Compound	Symmetry	Functional	Mass per unit volume [g/cm^3]	Average distance from each atom to its closest neighbor [Å]	a-axis lattice constant [Å]	Length of lattice vector c [Å]	Average distance from the Re site to its 6 nearest neighbors [Å]
ReSTe	P63mc	PBE+D3(BJ)	9.728	2.496	3.228	13.08	2.567